Computed values

At the PBEsol level, rhombohedral GdNi3 [R-3m, no. 166] shows a mean spin polarization of the phonon-limited electrical conductivity of -46 %, a maximum current spin polarization in any direction (electron–phonon scattering only) of 47 %, an abs(mean current spin polarization), e–ph scattering only of 46 % and an e-ph-limited resistivity at 300 K, minimised over current direction of 54.22 μΩ-cm.

According to PBEsol, trigonal Fe3Co4Ge2 [P-3m1, no. 164] has a mean spin polarization of the phonon-limited electrical conductivity of 85 %, a maximum current spin polarization in any direction (electron–phonon scattering only) of 96 %, an abs(mean current spin polarization), e–ph scattering only of 85 % and an e-ph-limited resistivity at 300 K, minimised over current direction of 7.73 μΩ-cm.

At the PBEsol level, CuAu-type NiPt shows a mean spin polarization of the phonon-limited electrical conductivity of 56 %, a maximum current spin polarization in any direction (electron–phonon scattering only) of 58 %, an abs(mean current spin polarization), e–ph scattering only of 56 % and an e-ph-limited resistivity at 300 K, minimised over current direction of 4.18 μΩ-cm.

According to PBEsol, orthorhombic GdZn2 [Imma, no. 74] has a mean spin polarization of the phonon-limited electrical conductivity of 7 %, a maximum current spin polarization in any direction (electron–phonon scattering only) of 15 %, an abs(mean current spin polarization), e–ph scattering only of 7 % and an e-ph-limited resistivity at 300 K, minimised over current direction of 52.54 μΩ-cm.